* LaCo2Ga5 (Immm): DFT (r2SCAN) shear modulus 50 GPa, Young's modulus 127 GPa
* Nb₃Sb (Pm-3n): DFT (r2SCAN) shear modulus 87 GPa, Young's modulus 225 GPa
* GaSr₃P₃ (Cmce): r2SCAN+rVV10 shear modulus 30 GPa, Young's modulus 75 GPa
* InTl₃S₂ (C2/m): r2SCAN+rVV10 shear modulus 9 GPa, Young's modulus 24 GPa
* CuGeAsS (Pca21): DFT (r2SCAN) shear modulus 39 GPa, Young's modulus 101 GPa
* ZrAg₂Rb₂S₄ (C222): r2SCAN+rVV10 shear modulus 15 GPa, Young's modulus 37 GPa
* La2SbN (P21/m): DFT (r2SCAN) shear modulus 28 GPa, Young's modulus 73 GPa
* Sr16V7WO32 (P-1): r2SCAN+U shear modulus 81 GPa, Young's modulus 203 GPa
* ReSbO₆ (P2₁/m): DFT (r2SCAN) shear modulus 95 GPa, Young's modulus 200 GPa
* Fe₃Ge (Pm-3m): DFT (r2SCAN) shear modulus 74 GPa, Young's modulus 193 GPa
* K₂GeSe₃ (P-1): DFT (r2SCAN) shear modulus 8 GPa, Young's modulus 20 GPa
* HfPt₂Si (Cmcm): DFT (r2SCAN) shear modulus 88 GPa, Young's modulus 233 GPa
* Ni₃S₈ (R-3): r2SCAN+rVV10 shear modulus 57 GPa, Young's modulus 138 GPa
* Ca2NbO4 (Pbam): DFT (r2SCAN) shear modulus 62 GPa, Young's modulus 160 GPa
* V₃KO₇ (Pmmn): DFT (r2SCAN) shear modulus 26 GPa, Young's modulus 62 GPa
* Sr2Cu2HfS5 (C2/m): DFT (r2SCAN) shear modulus 34 GPa, Young's modulus 86 GPa
* SnHf₃ (Cmcm): r2SCAN+rVV10 shear modulus 43 GPa, Young's modulus 116 GPa
* As4S3 (R-3m): r2SCAN+D4 shear modulus 22 GPa, Young's modulus 54 GPa
* Ti5VC3 (C2/m): DFT (r2SCAN) shear modulus 67 GPa, Young's modulus 172 GPa
* Mn₂BiO₆ (P-31m): DFT (r2SCAN) shear modulus 88 GPa, Young's modulus 224 GPa
* SnC₆P₂H₁₈Cl₄ (P2₁/c): DFT (r2SCAN) shear modulus 4 GPa, Young's modulus 9 GPa
* BaIrO5 (P-1): DFT (r2SCAN) shear modulus 28 GPa, Young's modulus 73 GPa
* ordered MoTe₁.₅Se₀.₅ (P6₃/mmc): r2SCAN+rVV10 shear modulus 29 GPa, Young's modulus 71 GPa
* Cu3ScO6 (C2/m): DFT (r2SCAN) shear modulus 48 GPa, Young's modulus 123 GPa
* Pt₂Mo (Immm): DFT (r2SCAN) shear modulus 146 GPa, Young's modulus 377 GPa
* pirquitasite (SnZnAg₂S₄) (I-4): r2SCAN+rVV10 shear modulus 15 GPa, Young's modulus 42 GPa
* Sc₅Se₆ (C2/m): DFT (r2SCAN) shear modulus 49 GPa, Young's modulus 119 GPa
* Bi₄Ni₂Mg (Cmcm): r2SCAN+rVV10 shear modulus 20 GPa, Young's modulus 52 GPa
* CrB-type SrSi (Cmcm): r2SCAN+rVV10 shear modulus 34 GPa, Young's modulus 83 GPa
* AlTeBr (Pnnm): r2SCAN+rVV10 shear modulus 11 GPa, Young's modulus 28 GPa
* Pt₂CoCr (P4/mmm): DFT (r2SCAN) shear modulus 112 GPa, Young's modulus 281 GPa
* URuSb2 (P4/nmm): r2SCAN+rVV10 shear modulus 60 GPa, Young's modulus 147 GPa